First-principles data

Task: estimate the SevenNet-l3i5 (machine-learned potential) result for rhombohedral Sc<sub>4</sub>O<sub>3</sub>S<sub>3</sub> [No. 155].
Answer: bulk elastic modulus 101 GPa

Task: estimate the DFT (r2SCAN) result for monoclinic Pd<sub>2</sub>GeSi [No. 8] (remark: doubtful: it includes the strain energy of another functional's geometry).
Answer: ΔH<sub>f</sub> -0.45 eV/atom

Task: estimate the r2SCAN+rVV10 result for rhombohedral GeSb<sub>2</sub>Te<sub>4</sub> [No. 160].
Answer: volume 31.2 A^3/atom

Q: What does PET-OMat-S (machine-learned potential) give for the Mg<sub>Ga</sub> defect (next to 3 P and 1 Sb) in trigonal Ga<sub>2</sub>PSb [No. 156] (1/18 substitution)?
A: The energy of substitution is -0.60 eV.

Task: estimate the PET-OMAD-S (machine-learned potential) result for the Si<sub>V</sub><sup>0</sup> defect in A15 V<sub>3</sub>Si (32-atom host supercell, V-rich regime).
Answer: formation energy E<sub>f</sub> 2.22 eV

Task: estimate the WC result for the Ga<sub>Fe</sub> defect in tetragonal intermetallic Ni<sub>3</sub>Fe [No. 123] (doped with 25% gallium and biaxially strained by +2.4% in the (001) plane).
Answer: average DOS within approximately ±0.4 eV of the Fermi level 0.806 states/eV per atom, electron spin polarization in an energy window around E<sub>F</sub> -46.95 %, total magnetization of the cell 14.91 μB and maximum site-projected spin moment 2.840 μB

Q: What does MACE-MPA-0 (machine-learned potential) give for hexagonal intermetallic Co<sub>2</sub>Al<sub>5</sub> [No. 194]?
A: The ΔH<sub>f</sub> is -0.45 eV/atom.
Measurements on Co2Al5 (P63/mmc) find a formation enthalpy of -0.435 eV/atom (ε).

Q: What does rev-vdW-DF2 give for FeCoSeTe [Pmm2]?
A: The average DOS within approximately ±0.2 eV of the Fermi level is 0.546 states/eV per atom and the mean magnitude of the group velocity on the Fermi surface is 3.236 10⁵ m/s.

Task: estimate the rev-vdW-DF2 result for the Ag<sub>Cd</sub> defect in trigonal PbCdSSe [No. 156] (1/9 substitution).
Answer: a-axis lattice constant 4.059 Å, c lattice constant 6.967 Å, mean distance between the dopant and its 6 nearest neighbours 2.830 Å and ΔV<sub>atom</sub>/V<sub>atom</sub> -0.811 %

Task: estimate the rev-vdW-DF2 result for a two-dimensional structure of rhombohedral GeSb<sub>2</sub>Se<sub>2</sub>Te<sub>2</sub> [No. 160] (thickness 1 layer) (remark: doubtful).
Answer: VBM depth below vacuum 5.03 eV

Q: What does HSE06@PBE give for the Au<sub>Hg</sub> defect in a sheet of HgSO<sub>4</sub> (1/4 substitution)?
A: The computed E<sub>LUMO</sub> − E<sub>HOMO</sub> is 1.934 eV, the total magnetization of the cell is 1 μB and the maximum site-projected spin moment is 0.450 μB.

Q: What does PET-MAD-S 1.6 (machine-learned potential) give for a (100) slab of monoclinic Pb<sub>6</sub>S<sub>3</sub>Se<sub>2</sub>Te [No. 12] (6.4 Å thick layer)?
A: The E<sub>surf</sub> is 0.50 J/m^2.